Computed values

Q: What does r²SCAN+rVV10//rev-vdW-DF2 give for the step 1,3-cyclohexadiene* → cyclo[CH2CHCHCHCHCH]* + H* on Rh(111) bearing a precoverage of 3.0 PF3 per nm² (1.01 nm² cell, chd: 1,3-cyclohexadiene) (remark: the same calculation in rev-vdW-DF2 missed its lab check on clean surfaces' barriers; the saddle is mainly another motion than the bond's breaking; the slab's lower magnetic state isn't used)?
A: The activation energy from the adsorbed reactant is 0.36 eV.

Task: estimate the r²SCAN+rVV10//rev-vdW-DF2 result for the reaction Ru(hfac)2(CO)2* → Ru(hfac)2(CO)* + CO* on Ru(0001) precovered with 0.6 hfac per nm² (1.59 nm² cell, hfac: hexafluoroacetylacetonate) (remark: the same calculation in rev-vdW-DF2 missed its lab check on clean surfaces' barriers; an adsorbed state may be short-lived).
Answer: activation energy from the adsorbed reactant 0.43 eV

Task: estimate the rev-vdW-DF2 result for Ir(acac)(CO)2* → Ir(acac)(CO)* + CO* on Ir(111) with 3.7 NH nm⁻² preadsorbed (1.61 nm² cell, acac: acetylacetonate) (remark: this method missed its lab check on clean surfaces' barriers; the layer has a lower arrangement that the search missed; the search may have missed a lower arrangement of the layer).
Answer: activation energy from the adsorbed reactant 0.69 eV, transition-state energy relative to the gas-phase reactant -1.94 eV and TS energy shift, covered minus clean surface, gas-referenced 0.63 eV